Simulation summary

Crystal; Case; Method; Remark; Result
the aqueous cleavage of the Si-O bond of SiF3-OSiH3 (a cluster model of SiO2) by OH⁻; 4 further explicit waters, etchant at 1 mol/L, associative path; LC-ωPBE-D3(BJ)/SMD//B3LYP-D4; this method missed its lab check; "Gibbs free energy barrier at 25 °C (largest rise from the reactants or any preceding minimum) 62.3 kJ mol⁻¹; log₁₀(k_TST/s⁻¹) per bond (25 °C, [etchant] = 1 M) 1.9"
adsorbate-free Si(111) (2×2) surface with adatoms and rest atoms; "Al atom (in CH3AlCl; bonded to C and Cl, and to 2 Si of the surface) of reacted AlMe2Cl (split into CH3AlCl (on Si) and CH3 (on Si)), coverage 0.65 per nm²"; r2SCAN ΔSCF on r2SCAN+rVV10 geometries; "not checked against measurements; the real surface's full reconstruction is left out; other products may be lower"; "Al 2p3/2 CLS (reference: Al bonded to 2 C and Cl in AlMe2Cl gas) -2.23 eV; initial-state component of the Al 2p3/2 core-level binding energy shift, referenced to Al bonded to 2 C and Cl in isolated gas-phase AlMe2Cl 0.65 eV; ΔE_FS for Al 2p3/2 relative to Al bonded to 2 C and Cl in gaseous AlMe2Cl -2.88 eV"
unmodified (-111) face of monoclinic-phase HfO2; ligand transfer O* + SOF2 → O-SOF* + F*, which hands F to a top Hf atom (originally bonded to 6 O), 1.31 nm² cell; HSE06-D3(BJ)//r2SCAN+rVV10; not checked against measurements; "barrier height measured from the adsorbed state 0.06 eV; transition-state energy relative to the separated reactants -0.96 eV; activation energy of the reverse reaction 1.74 eV; effective activation energy E_a,eff (largest uphill climb from any state to a later one) 0.06 eV"
amorphous Ga2O3 (a-Ga2O3); "Ga atom (bonded to 5 O; to 4 O without the defect; 3.41 Å from the defect) at an O vacancy (charge +2; the missing O was bonded to 3 Ga; nearest metals Ga at 1.8 Å, Ga at 2.1 Å, Ga at 2.4 Å, Ga at 2.8 Å and Ga at 3.3 Å)"; HSE06 on r2SCAN geometries; "such values missed their lab check; a learned potential made the glass; the structure isn't a minimum in HSE06; includes a lasting rearrangement of the glass"; C_Q (e²qQ/h) of ⁷¹Ga -18.9 MHz
chlorine substituting for oxygen in amorphous InGaZnO4; Fermi level at the conduction band minimum, against ½Cl2 and ½O2; DD-PBE0; "a learned potential made the glass; not checked against measurements"; σ of the defect formation energy E^f over all sampled sites for q = +1 0.68 eV
uncovered (111) face of rhodium; band of the symmetric C-H stretch of CH3 bonded to In (2 modes per cell) at the reacting site after the step InMe3 → InMe2* + Me*, 1.0 nm² cell; PBEsol; "not checked against measurements; the product may have lower forms"; IR intensity per cell with the field normal to the surface 7.3 km/mol
single interstitial Ni atom in a-HfAl2O5; charge +3, Fermi level at mid-gap, mean over cells' lowest sites; HSE06 on r2SCAN geometries; "not checked against measurements; a learned potential made the glass; the glass settled further in some cells"; solution energy (atomic Ni reference) -1.29 eV
bare AlN(10-10); ordered monolayer of the carboxylic acid C7H6O2 (R-COOH → RCOO* + H*, R = phenyl, H* on a surface anion), 2.59 molecules per nm², 2 per cell; rev-vdW-DF2; -; "mean count of surface attachment bonds 2 per molecule; mean d(O_mol–Al_surf) 1.88 Å"